We ran a learned potential, on a structure that the potential relaxed and DFT didn't on Au2GeSe3 in Cc and found that its volume after relaxation with a machine-learning interatomic potential instead of DFT is 23.47 Å^3/atom, its E_f (MLIP energy and geometry, not DFT-relaxed) is -0.065 eV per atom and its MLIP energy above competing phases (MLIP-relaxed structure, no DFT relaxation) is 104 meV per atom.